Simulation summary

r2SCAN meta-GGA gives P at the O position (site 4 of 4) in Dion–Jacobson layered perovskite Nb2BiCsO7 (1 out of 28) a lattice constant a of 11.61 Å, a lattice constant b of 5.507 Å, a lattice constant c of 5.584 Å, a mean distance from the doped site to its 2 nearest neighbours of 2.422 Å and a change in volume per atom of 3.857 %.
r2SCAN meta-GGA gives Ga at the vanadium position in C15 V2Ta [Fd-3m] (1 out of 16) a lattice constant a of 7.111 Å, a mean distance from the doped site to its 6 nearest neighbours of 2.560 Å and a change in volume per atom of 0.366 %.
r2SCAN meta-GGA gives S at the O position in rutile tungsten dioxide [P42/mnm] (12.5% S-doped) (remark: doubtful: the cells may differ in a second way, such as a distortion that only some of them made, so their differences needn't come from the stated change) a lattice constant a of 5.048 Å and a lattice constant c of 2.811 Å.
r2SCAN meta-GGA predicts that tetragonal Al8Ge [I4/mmm] has a lattice constant a of 8.604 Å and a lattice constant c of 3.909 Å.
r2SCAN meta-GGA predicts that triclinic VFeP2O8F2 [P-1] has a lattice constant a of 4.972 Å, a lattice constant b of 5.124 Å and a lattice constant c of 7.230 Å.
r2SCAN+rVV10 predicts that As at the Se position (site 1 of 2) in trigonal WTa2Se2Te4 [P3m1] (1 out of 8) has a lattice constant a of 3.548 Å, a lattice constant c of 21.13 Å, a mean distance from the doped site to its 3 nearest neighbours of 2.577 Å and a change in volume per atom of -0.414 %.
DFT (PBEsol) predicts that a (100) surface slab of Al3V2 (≈9-Å-thick layer, film plane {310} in the underlying cubic frame) has a lattice constant a of 3.903 Å, a lattice constant b of 6.017 Å, a mean distance to the nearest neighbour of 2.539 Å and a height between the outermost atoms of 7.663 Å.
r2SCAN meta-GGA gives monoclinic Hf3BSe3 [P21/m] a lattice constant a of 7.494 Å, a lattice constant b of 3.610 Å, a lattice constant c of 10.41 Å, a density of 9.239 g/cm³, a mean distance to the nearest neighbour of 2.502 Å and a β of the conventional cell of 90.62 °.
HSE06 hybrid DFT gives Se at the Ti position in ramsdellite titanium dioxide (1 out of 8) a lattice constant a of 9.534 Å, a lattice constant b of 3.006 Å, a lattice constant c of 4.926 Å, a mean distance from the doped site to its 6 nearest neighbours of 2.057 Å and a change in volume per atom of 3.568 %.
r2SCAN meta-GGA gives rhombohedral Al4PtRu [R-3m] a lattice constant a of 4.135 Å and a lattice constant c of 20.49 Å.
r2SCAN meta-GGA gives Zr at the Ti position (site 1 of 2) in rhombohedral Ti4SrO8 [R-3m] (1 out of 8) a lattice constant a of 5.972 Å, a lattice constant c of 18.04 Å, a mean distance from the doped site to its 6 nearest neighbours of 2.116 Å and a change in volume per atom of 2.671 %.
r2SCAN meta-GGA predicts that Cl substituting for O in Mg2VO4 [Fd-3m] (6.25% Cl) has a lattice constant a of 8.456 Å, a mean distance from the doped site to its nearest neighbour of 2.301 Å and a change in volume per atom of 4.686 %.
HSE06 hybrid DFT predicts that LaAlTa2O8 [P2] has a lattice constant a of 4.935 Å, a lattice constant b of 5.679 Å, a lattice constant c of 5.177 Å, a density of 7.515 g/cm³, a mean distance to the nearest neighbour of 1.950 Å and a β of the conventional cell of 92.94 °.
r2SCAN meta-GGA predicts that Zn substituting for Ni in TiNiGe [P-62m] (16.7% Zn) has a lattice constant a of 6.240 Å, a lattice constant c of 3.736 Å, a mean distance from the doped site to its 12 nearest neighbours of 2.728 Å and a change in volume per atom of 1.786 %.
r2SCAN meta-GGA predicts that orthorhombic GaIn3As4 [Amm2] has a lattice constant a of 4.239 Å, a lattice constant b of 16.94 Å and a lattice constant c of 12.02 Å.
r2SCAN meta-GGA gives monoclinic Al3InAs3Sb [Pm] a lattice constant a of 5.892 Å, a lattice constant b of 4.176 Å and a lattice constant c of 8.349 Å.
r2SCAN meta-GGA gives S at the P position (site 2 of 4) in monoclinic Ga4NP2As [Cm] (1 out of 12) a lattice constant a of 6.494 Å, a lattice constant b of 3.754 Å, a lattice constant c of 24.59 Å, a mean distance from the doped site to its 4 nearest neighbours of 2.418 Å and a change in volume per atom of 0.686 %.
r2SCAN+D3(BJ) predicts that Na at the Ag position in orthorhombic AgNCO [Cmcm] (25% Na-doped) has a lattice constant a of 3.747 Å, a lattice constant b of 10.55 Å, a lattice constant c of 6.011 Å, a mean distance from the doped site to its 2 nearest neighbours of 2.311 Å and a change in volume per atom of 0.998 %.
r2SCAN+D3(BJ) predicts that Te substituting for S (site 2 of 3) in W2S3Se [P1] (1 in 18) has a lattice constant a of 5.565 Å, a lattice constant b of 6.422 Å, a lattice constant c of 6.655 Å, a mean distance from the doped site to its 3 nearest neighbours of 2.701 Å and a change in volume per atom of 2.378 %.
r2SCAN meta-GGA gives Si at the Sn position in monoclinic SnZnGe2O7 [C2] (1 out of 4) a lattice constant a of 6.623 Å, a lattice constant b of 8.297 Å, a lattice constant c of 4.824 Å, a mean distance from the doped site to its 6 nearest neighbours of 1.805 Å and a change in volume per atom of -4.342 %.
r2SCAN meta-GGA gives hexagonal GaCrTaC [P-6m2] a lattice constant a of 3.024 Å and a lattice constant c of 13.12 Å.
r2SCAN meta-GGA gives monoclinic Sn2Mg2PAs3 [C2] a lattice constant a of 13.23 Å, a lattice constant b of 6.065 Å and a lattice constant c of 6.028 Å.
r2SCAN+D3(BJ) gives monoclinic Pt2V2SSe7 [Pm] a lattice constant a of 5.910 Å, a lattice constant b of 3.574 Å and a lattice constant c of 11.91 Å.
r2SCAN meta-GGA predicts that Sn at the Ga position in trigonal Al2GaP3 [P31m] (1 out of 6) has a lattice constant a of 6.728 Å, a lattice constant c of 6.361 Å, a mean distance from the doped site to its 4 nearest neighbours of 2.545 Å and a change in volume per atom of 1.493 %.